Calculated properties

## Y2AuPd [Fm-3m]
PET-MAD-S 1.6 (machine-learned potential) results
atomic volume: 22.3 Å³ per atom

## cubic Rb2VMnF6 [Fm-3m, No. 225]
GGA-PBEsol results
formation energy from the elements: -2.57 eV/atom

## rhombohedral LiCaRuGa3 [R3m, No. 160]
HSE06 hybrid DFT results
remark: without LO-TO splitting
ω_max(Γ): 360 cm^-1

## orthorhombic Al2NP [Pmc21, No. 26], -4.5% uniaxial deformation along [010], cell otherwise fixed
WC results
E(ε) − E(0): 19.56 meV/atom
uniaxial normal stress (compression negative): -9.457 GPa

## orthorhombic BiNbO4 [Cmc21, No. 36], +2% biaxial strain in (001), no Poisson relaxation
GGA-PBEsol results
wavenumber of the lowest-lying optical phonon at the Brillouin zone centre (negative if imaginary): -204.7 cm^-1
direction-averaged optical dielectric constant: 6.568
n_∞ (orientational average): 2.563

## rhombohedral Zr4CN3 [R-3m, No. 166], at 3 gigapascals
r²SCAN+SOC results
N(E) within ~0.2 eV of E_F: 0.292 states/eV per atom

## ZrSnS2Te2 [P3m1], +1.5% uniaxial strain along [11-20], other dimensions held
r²SCAN+D3(BJ) results
wavenumber of the lowest-lying optical phonon at the Brillouin zone centre (negative if imaginary): 20.68 cm^-1

## monoclinic Zr2PtS4Se2 [C2/m, No. 12]
r²SCAN+D3(BJ) results
formation energy from the elements: -1.32 eV/atom